triclinic Mg3(SO4)2(TeO3) in P1, triclinic by r²SCAN → net magnetic moment 0.00 μB per atom
LuWO4Cl in P-1 by r²SCAN+rVV10 → density 6.58 g/cm³, energy above competing phases -7 meV/atom, cohesive energy 6.50 eV/atom
tetragonal Ti2W5Ru in P4/mmm, tetragonal by r²SCAN → net magnetic moment 0.00 μB per atom
PbFeF7 in C2/m by r²SCAN+U → net magnetic moment 0.00 μB per atom
Li2SnSe3 in Imm2 by DD-RSH-CAM with spin-orbit coupling → calculated excess of the least direct gap over the band gap by DD-RSH-CAM 0.00 eV
rhombohedral Cs2LiInCl6 in R-3m, rhombohedral by r²SCAN+rVV10 → net magnetic moment 0.00 μB per atom
NaLa2FeO6 in P21/c by r²SCAN+U → largest atomic moment 2.69 μB, magnetisation 0.00 T, lead of parallel spins over the best other order -2 meV per magnetic atom
orthorhombic K2Fe2PdO5 in Imma, orthorhombic by r²SCAN → volume 17.3 Å³ per atom
trigonal Y2Se3 in P-3m1, trigonal by r²SCAN+rVV10 → calculated least direct gap 2.69 eV
orthorhombic BaGa2 in Imma, orthorhombic by r²SCAN → net magnetic moment 0.00 μB per atom
hexagonal TaAl2 in P6/mmm, hexagonal by r²SCAN → net magnetic moment 0.00 μB per atom
orthorhombic Cs2MnS4 in Iba2, orthorhombic by r²SCAN → largest atomic moment 4.21 μB, magnetisation 0.00 T, lead of parallel spins over the best other order -23 meV per magnetic atom
Fe3TaO6 in P1 by r²SCAN+U → net magnetic moment 0.50 μB per atom
trigonal LiNbN2 in P3m1, trigonal by PBEsol, harmonic → lowest optical phonon at Γ (negative if imaginary) by PBEsol 108 cm⁻¹, highest phonon at Γ without the LO shift by PBEsol 668 cm⁻¹, lowest phonon among the waves that double the cell (negative if imaginary) by PBEsol -76 cm⁻¹, most imaginary phonon (negative, or 0 if there is none) by PBEsol -76 cm⁻¹, top of the phonon spectrum by PBEsol 727 cm⁻¹
gamma-CuI in F-43m by HSE06 → calculated least direct gap 2.72 eV [measured: band gap = 3.12 eV (γ, zincblende, direct)]
tetragonal SrAl2Ge2 in I4/mmm, tetragonal by r²SCAN → net magnetic moment 0.00 μB per atom